gas-phase reaction ReCp(CO)2(OH2) → ReCp(CO)(OH2) + CO
functional: PBE0-D3(BJ)
Re-C bond distance to the departing ligand in the reactant complex: 1.885 Å
cumulative Wiberg-Mayer bond order of the leaving ligand to the remaining fragment: 1.31
relaxed force constant of the dissociating bond: 412 N/m
net Bader charge on the leaving group in the reactant: -0.43 e
vertical bond dissociation energy, electronic energy only: 359 kJ mol⁻¹

gas-phase reaction Re(CO)5 → Re(CO)4 + CO
functional: PBE0-D3(BJ)
Re-C bond distance to the departing ligand in the reactant complex: 1.990 Å
cumulative Wiberg-Mayer bond order of the leaving ligand to the remaining fragment: 0.85
relaxed force constant of the dissociating bond: 274 N/m
net Bader charge on the leaving group in the reactant: -0.24 e
vertical bond dissociation energy, electronic energy only: 254 kJ mol⁻¹